At the r2SCAN + a Boltzmann size-effect model level, Ni2AuSn4 [R-3m] ((10-11) top surface, current along [-12-10], single crystal with fully diffuse surfaces) (remark: not checked against measurements; its bulk resistivity comes from a calculation that missed its lab check) shows a film resistivity ρ at t = 5 nm, T = 295 K of 20.5 micro-ohm cm, a film resistivity ρ at t = 10 nm, T = 295 K of 14.3 micro-ohm cm and a film resistivity ρ at t = 20 nm, T = 295 K of 11.0 micro-ohm cm.
At the r2SCAN + a Boltzmann size-effect model level, orthorhombic Ir3Li [Imm2, no. 44] (single-crystalline, (011) top surface, I ∥ [100], specularity parameter p = 0 at all surfaces) (remark: not checked against measurements; its bulk resistivity comes from a calculation that missed its lab check) shows a film resistivity ρ at t = 5 nm, T = 295 K of 11.5 micro-ohm cm, a film resistivity ρ at t = 10 nm, T = 295 K of 10.3 micro-ohm cm and a film resistivity ρ at t = 20 nm, T = 295 K of 9.61 micro-ohm cm.
At the r2SCAN + a Boltzmann size-effect model level, orthorhombic CdPt2Ca2 [Immm, no. 71] (single-crystalline, (110) top surface, I ∥ [1-11], specularity parameter p = 0 at all surfaces) (remark: not checked against measurements; its bulk resistivity comes from a calculation that missed its lab check) shows a film resistivity ρ at t = 5 nm, T = 295 K of 30.1 micro-ohm cm, a film resistivity ρ at t = 10 nm, T = 295 K of 21.1 micro-ohm cm and a film resistivity ρ at t = 20 nm, T = 295 K of 16.4 micro-ohm cm.
According to RPBE + a Boltzmann size-effect model, LuCu2 [Imma] (averaged over orientations, single crystal with fully diffuse surfaces) (remark: not checked against measurements; its bulk resistivity comes from a calculation that missed its lab check) has a film resistivity ρ at t = 5 nm, T = 295 K of 32.6 micro-ohm cm, a film resistivity ρ at t = 10 nm, T = 295 K of 25.3 micro-ohm cm, a film resistivity ρ at t = 20 nm, T = 295 K of 21.6 micro-ohm cm and a film resistivity ρ at t = 50 nm, T = 295 K of 19.4 micro-ohm cm.
At the r2SCAN + a Boltzmann size-effect model level, orthorhombic Pt2W [Immm, no. 71] (single-crystalline, (001) top surface, I ∥ [100], specularity parameter p = 0 at all surfaces) (remark: not checked against measurements; its bulk resistivity comes from a calculation that missed its lab check) shows a film resistivity ρ at t = 5 nm, T = 295 K of 11.5 micro-ohm cm, a film resistivity ρ at t = 10 nm, T = 295 K of 10.2 micro-ohm cm and a film resistivity ρ at t = 20 nm, T = 295 K of 9.50 micro-ohm cm.
At the r2SCAN + a Boltzmann size-effect model level, HfAu3 [Pmmn] ((010) top surface, current along [100], single crystal with fully diffuse surfaces, with the a axis shorter than b) (remark: not checked against measurements; its bulk resistivity comes from a calculation that missed its lab check) shows a film resistivity ρ at t = 5 nm, T = 295 K of 50.6 micro-ohm cm, a film resistivity ρ at t = 10 nm, T = 295 K of 35.3 micro-ohm cm and a film resistivity ρ at t = 20 nm, T = 295 K of 27.9 micro-ohm cm.